Within PBEsol ΔSCF on r2SCAN+rVV10 geometries, a surface Ru atom (bonded to 6 Al and 4 Ru, and to Cl of the adsorbate; 0.2 Å above the adsorbate-free surface's top heavy atom; one of 4 alike) beside intact adsorbed HfCl4 on RuAl(110) (clean surface) (θ = 1.00 nm⁻²) (remark: its lab check passed, but had no case like this; at best metastable, as a reacted form is lower) is found to have a ruthenium 3d5/2 core-electron binding energy shift (ΔCEBE) from the same level in the substrate of 0.19 eV.